{"formula": "fluorite CoSi₂ Σ11 (113)[11̄0] symmetric tilt boundary with Mo replacing Si", "case": "boundary loaded with 1.07 solute atoms per nm²", "xc": "LAK + Landauer transport", "remark": "the same calculation in r2SCAN missed its lab check on pure metals' clean boundaries; may not be converged", "excess specific resistance relative to the clean boundary [fΩ m²]": 0.78, "RA product [fΩ m²]": 2.84, "R̄ [%]": 69.3, "Landauer conductance per unit area [×10¹⁵ S/m²]": 0.2438}
{"formula": "tantalum metal", "sg": "P4₂/mnm, No. 136", "case": "cobalt interstitial (Coᵢ)", "xc": "RPBE on r2SCAN geometries", "remark": "not checked against measurements", "solution energy of Co relative to bulk Co [eV]": 1.26}
{"formula": "zircon-type hafnium orthosilicate", "case": "complex of nitrogen on the oxygen site and the oxygen vacancy (N_O–V_O), charge +2, spin 1/2, about Cs symmetry, nucleus: N with 1 Si at 1.77 Å and 2 Hf at 2.20 to 2.26 Å, part of the defect and with the most spin", "xc": "DD-PBE0 on HSE06 geometries", "¹⁴N isotropic hyperfine coupling constant [MHz]": 26.4, "¹⁴N anisotropic hyperfine constant b (A∥ = a + 2b) [MHz]": 39.6, "CQ(¹⁴N) [MHz]": 5.31, "net spin within the atom's Voronoi cell [electrons]": 0.874}
{"formula": "α-Al2O3", "sg": "R-3c", "case": "C on Al's site next to C on O's site, charge +3, atom: C with 2 O at 1.48 to 1.51 Å, 1 C at 1.49 Å and 1 Al at 2.16 Å, part of the defect", "xc": "DFT (r2SCAN)", "ground-state q_Bader(C) [e]": 0.40}